Computed values

Bi2Se3 [P21/m], -1.5% biaxial strain in the (100) plane | PET-MAD-S 1.6 (machine-learned potential) | strain energy 2.638 meV per atom | average of the two in-plane principal stresses (tension taken as positive) -0.892 GPa
ScZrTaO6 [P42nm], +2.4% biaxial strain in the (001) plane, other dimensions held | hybrid DFT (HSE06) (remark: doubtful: two programs disagree under PBEsol) | strain energy 18.60 meV per atom
Cd4HgSeTe4 [I-4], +1.2% uniaxial strain along [110] | DFT (r2SCAN) | strain energy 0.491 meV per atom | uniaxial stress (tension positive) 0.391 GPa
InAuNiSn [P3m1], +1.5% biaxial strain in the (11-20) plane | DFT-PBEsol (remark: doubtful) | strain energy 3.447 meV per atom
Ge [P43212], -1.5% biaxial strain in the (001) plane | DFT (r2SCAN) | strain energy 5.225 meV per atom | average of the two in-plane principal stresses (tension taken as positive) -2.740 GPa
ilmenite-type LiNbO3 [R-3], +3% shear strain between [1-100] and [11-20] | PET-OMat-S (machine-learned potential) | strain energy 1.611 meV per atom | σ_shear 1.464 GPa
Bi4O7 [P-1], +1.5% biaxial strain in the (100) plane | DFT-PBEsol | strain energy 3.584 meV per atom | average of the two in-plane principal stresses (tension taken as positive) 2.406 GPa
half-Heusler CoSbTi, +1.5% biaxial strain in the (001) plane | DFT (r2SCAN) | strain energy 6.826 meV per atom | average of the two in-plane principal stresses (tension taken as positive) 4.612 GPa